Simulation summary

According to r²SCAN, N_i point defect near the interface of a-Al2O3 on a-InGaZnO4 (1.1 Å into the amorphous InGaZnO4 from interface 1, bonded to 1 Ga + 2 O at charge +3, bonded to 1 Al + 1 Ga + 1 O + 1 Zn at charge -1) (remark: one site in one model; shallow levels aren't counted; a more oxidized form may be more stable) has a stable charge with the Fermi level at the VBM of amorphous InGaZnO4 of 3 e and a stable charge with the Fermi level at the CBM of amorphous InGaZnO4 of 0.00 e.